Calculated properties

compound & space group & system & method & remark & result \\
\hline
α-quartz SiO$_{2}$ & P3$_{2}$21, trigonal & Mg replacing Si adjacent to an O vacancy, μ$_{tot}$(q = 0) = 0 μB, μ$_{tot}$(q = -1) = 1 μB, q = -1 in a metastable atomic configuration & DD-r2SCAN & - & E(−/0) - E$_{VBM}$ 7.17 eV; E$_{CBM}$ - E(−/0) 3.41 eV \\
wurtzite AlN & - & Ir replacing Al, net spin moment: 2 μB for charge 0, 3 μB for charge -1 & DD-r2SCAN & - & E(−/0) - E$_{VBM}$ 3.55 eV; E$_{CBM}$ - E(−/0) 3.10 eV \\
Mn on W's site beside O on Se's site in free-standing monolayer 2H-WSe$_{2}$ & - & - & r2SCAN+rVV10 & such values missed their lab check & E(2−/−) - E$_{VBM}$ 2.16 eV; E$_{CBM}$ - E(2−/−) -0.45 eV; vacuum-aligned ε(-1/-2) -3.19 eV \\
rhombohedral LaAlO$_{3}$ & - & F at an interstitial site & hybrid DFT (HSE06) & r2SCAN misplaces the host's 4f levels; a lower state may be missing; the host's gap may be too narrow; this method missed its lab check & E(−/+) - E$_{VBM}$ 2.54 eV; E$_{CBM}$ - E(−/+) 2.94 eV \\
cubic AlAs & - & Al on the As site, net spin moment: 0 μB for charge +4, 1 μB for charge +3 & DFT (r2SCAN) & one charge is never the lowest (negative U); one charge would lose its carrier to a band; this method missed its lab check & E(3+/4+) - E$_{VBM}$ -0.05 eV; E$_{CBM}$ - E(3+/4+) 1.85 eV \\
ordered Hf$_{0.5}$Zr$_{0.5}$O$_{2}$ & Pc, monoclinic & Fe replacing Hf, μ$_{tot}$(q = +2) = 4 μB, μ$_{tot}$(q = +1) = 5 μB, q = +1 in a metastable atomic configuration & HISS & the same atoms are lower as another defect; the host itself traps this carrier about as well; this method missed its lab check & E(+/2+) - E$_{VBM}$ 0.56 eV; E$_{CBM}$ - E(+/2+) 5.94 eV \\
cubic AlSb & - & Re replacing Al & r2SCAN+rVV10 with HSE06 band edges & spin-orbit coupling matters here, and is left out; less sure for a partly filled d or f shell; a charge may not be stable & E(+/2+) - E$_{VBM}$ 0.06 eV; E$_{CBM}$ - E(+/2+) 1.70 eV \\
zinc-blende ZnSe & F-43m & Au on Zn's site, net spin 2 μB at charge +1 and 1 μB at charge 0 & DFT (r2SCAN) & this method missed its lab check & E(0/+) - E$_{VBM}$ 0.05 eV; E$_{CBM}$ - E(0/+) 1.83 eV \\
Si-I & - & Zn on a lattice site adjacent to Cr at an interstitial site, lowest-energy configuration for each charge state & DD-r2SCAN & - & E(−/0) - E$_{VBM}$ 0.84 eV; linear pressure coefficient of ε(0/-1) − E$_{VBM}$ -1 meV/GPa; pressure coefficient of E$_{C}$ − ε(0/-1) -16 meV/GPa \\
arsenic atom replacing selenium in a free-standing 1T-SnSe$_{2}$ monolayer & - & - & dielectric-dependent range-separated hybrid r2SCAN & the same atoms are lower as another defect; such values missed their lab check & E(−/+) - E$_{VBM}$ 1.30 eV; E$_{CBM}$ - E(−/+) 1.07 eV; vacuum-aligned ε(+1/-1) -5.75 eV \\
wurtzite GaN & P63mc & Ge on Ga's site next to Mn on Ga's site, net spin 3 μB at charge +2 and 4 μB at charge +1 & HISS & the pair isn't bound at some charges; this method missed its lab check & E(+/2+) - E$_{VBM}$ 0.44 eV; E$_{CBM}$ - E(+/2+) 3.62 eV \\
B1 PbS & - & Cl replacing S & r2SCAN+rVV10 with HSE06 band edges + a hydrogenic model with r2SCAN's band mass & spin-orbit coupling matters here, and is left out; this method missed its lab check & E(0/+) - E$_{VBM}$ 0.80 eV; E$_{CBM}$ - E(0/+) 0.00 eV \\
Ge-I & - & N on a lattice site adjacent to Sn on a lattice site, net spin moment: 0 μB for charge +1, 1 μB for charge 0 & DD-r2SCAN & depends on the cell's size & E(0/+) - E$_{VBM}$ 0.26 eV; E$_{CBM}$ - E(0/+) 0.44 eV \\
ordered Mg$_{0.5}$Zn$_{0.5}$O & Pmc2$_{1}$, orthorhombic & Li at an interstitial site, alloy with an ordered atomic arrangement & r2SCAN with HSE06 band edges + a hydrogenic model with r2SCAN's band mass & a lower state may be missing; the host's gap may be too narrow & E(0/+) - E$_{VBM}$ 3.78 eV; E$_{CBM}$ - E(0/+) 0.08 eV \\
B1 MgO & - & native O interstitial, net spin moment: 1 μB for charge +1, 0 μB for charge 0 & HISS & this method missed its lab check & E(0/+) - E$_{VBM}$ 0.95 eV; E$_{CBM}$ - E(0/+) 6.86 eV \\
ordered GeSe$_{0.25}$S$_{0.75}$ & P-1, triclinic & Zr replacing Ge, ordered alloy, Wyckoff position 2i with 2 S and 1 Se neighbors at an average distance of 2.48 Å & G0W0@r2SCAN + r2SCAN+rVV10 relaxation energies & less sure for a partly filled d or f shell; not converged with the cell's size; not checked against measurements & E(+/2+) - E$_{VBM}$ 0.76 eV \\